Simulation summary

| Formula | System | Theory | Remark | Et − Ev (+1/-1), a-In2O3 [eV] |
|---|---|---|---|---|
| Al_In with added F near the a-HfO2/a-In2O3 interface | a-In2O3 side of interface 1, d = 6.7 Å | HISS | one site in one model; the glass itself may hold the carrier; includes a wider rearrangement of the stack; involves a charge at which the stack's own anions bond to each other; the same calculation in HSE06 missed its lab check | 2.22 |